First-principles data

NiMo3Ti2 (P3m1, no. 156), at 2.5 GPa by EAM (force field) → cell volume per atom 16.1 Å³ per atom
D022 Al3V by PW91 (remark: doubtful) → density of states within about 0.2 eV of the Fermi energy 0.207 states/eV per atom
CrZr4NbN6 (P-3m1), on the lattice of CrTi4NbN6 by GGA-PBEsol → density of states within about 0.4 eV of the Fermi energy 0.306 states/eV per atom, spin polarization ratio near the Fermi energy 0.61 %, maximum site-projected spin moment 1.677 Bohr magnetons
NbYC2 (R-3m, no. 166) by MACE-MPA-0 (machine-learned potential) → cell volume per atom 13.4 Å³ per atom